First-principles data

[PBEsol] Co2AlGe in Fm-3m, No. 225: frequency of the lowest Γ-point optical mode (negative values denote imaginary frequencies) = 202.6 cm^-1
[PBEsol] Rb2FeSe2O6 in R-3m, No. 166, on the lattice of K2FeSe2O6: magnetic moment per atom = 0.36 Bohr magnetons per atom
[LDA] Zr4PbCdC2 in P-6m2, No. 187, on the lattice of Zr4GeCdC2: D(E) averaged from about 0.2 eV below to about 0.2 eV above EF = 0.535 states/eV per atom
[BLYP] TiVO4 in Pmc2_1, No. 26, +1.5% biaxial strain in the (001) plane, other dimensions held: calculated energy band gap = 0.00 eV
[PBEsol] Mo3PtS4Te4 in R3m, No. 160: average volume per atom = 21.6 Å^3/atom
[vdW-DF3-opt1] ordered YTe0.5S0.5 in R-3m, No. 166: ΔEf = -1.86 eV/atom
[r2SCAN+rVV10] Rn in Fm-3m, started as R-3m: energy relative to fcc = 0.00 meV per atom
[HSE03] TiSn3S6Se2 in C2, No. 5: calculated direct band gap = 0.790 eV
[PBEsol] TiMnIrCu in P4_2/mmc, No. 131: average volume per atom = 13.1 Å^3/atom
[HSE06+D3] La2GeBr2 in P-3m1, +2.25% shear strain between [1-100] and [11-20]: ⟨dNN⟩ = 3.061 angstrom, shortest Br–neighbor distance in the first coordination shell = 3.084 angstrom, maximum distance from Br to its first-shell neighbors = 3.096 angstrom
[LDA] In2WO6 in I-42m, No. 121: ΔEf = -2.08 eV/atom
[LDA] InAlAsSb in P4/mmm: D(E) averaged from about 0.2 eV below to about 0.2 eV above EF = 0.521 states/eV per atom, ⟨vF⟩ = 7.558 10⁵ m/s
[LDA] Mg2Zn5Se2Te5 in R3m, No. 160: calculated energy band gap = 0.67 eV
[MACE-MPA-0 (machine-learned potential)] Ta3Cr5 in P4/mmm: GH = 83.15 GPa, isotropic Young's modulus in the Voigt–Reuss–Hill (VRH) scheme = 223.0 GPa, C11 = 418.4 GPa, C12 = 142.4 GPa, C13 = 155.7 GPa, C33 = 365.3 GPa
[r²SCAN] Fe7Al in Fm-3m, No. 225: average volume per atom = 12.1 Å^3/atom
[r2SCAN+D3(BJ)] As10Te3 in R-3m, at 1.5 GPa: lattice constant a = 3.848 angstrom, unit cell dimension c = 69.61 angstrom, crystal density = 6.317 g cm⁻³, ⟨dNN⟩ = 2.643 angstrom, shortest Te–neighbor distance in the first coordination shell = 2.768 angstrom, maximum distance from Te to its first-shell neighbors = 2.926 angstrom